Calculated properties

According to r2SCAN+rVV10 with HSE06 band edges, the tetragonal MoO<sub>2</sub>(101)/Ta<sub>2</sub>O<sub>5</sub>(100) interface (remark: this method failed a lab check: a barrier's change between two metals on one substrate) has an n-SBH of 1.28 eV and a p-SBH of 3.41 eV.
At the r2SCAN+rVV10 level, Rh<sub>2</sub>P(111) on CaIn<sub>2</sub>P<sub>2</sub>(0001) shows a minimum interfacial distance of 2.60 angstrom and a dipole potential step across the interface of 0.69 eV.
At the r2SCAN+rVV10 level, C-terminated ζ-Fe2N-type W<sub>2</sub>C(110) with a Ru(0001) overlayer (remark: this method failed its lab check) shows an ideal work of separation of 4.13 J/m^2, an interfacial work of adhesion (bounded above by 2γ of the metal) of 4.13 J/m^2 and a contact angle of 74 °.
According to r2SCAN+rVV10, Sn-terminated orthorhombic perovskite-type SrSnO<sub>3</sub>(010) with a Cu(111) overlayer has an equilibrium interfacial distance d<sub>0</sub> of 1.72 angstrom.
According to r2SCAN+rVV10, WSi<sub>2</sub>(110) on hexagonal ZnS(0001)A [4H polytype] has a minimum interfacial distance of 2.18 angstrom and a dipole potential step across the interface of -1.50 eV.
At the r2SCAN+rVV10 level, P63/mmc CuAlO2(10-10) on P-4m2 Si3Ge(110) [diamond structure (100)] shows a minimum interfacial distance of 1.70 angstrom and a dipole potential step across the interface of -0.15 eV.
According to HSE06 with r2SCAN's spin-orbit shift, monolayer GaSe stacked on monolayer MoSi<sub>2</sub>N<sub>4</sub> has a calculated bandgap of the bottom layer of 2.396 eV and a calculated bandgap of the top layer of 2.983 eV.
According to r2SCAN+rVV10, RuAl<sub>2</sub>(001) on PtF<sub>4</sub>(010) has an ideal work of separation of 3.83 J/m^2, a minimum interfacial distance of 1.78 angstrom and a dipole potential step across the interface of -4.91 eV.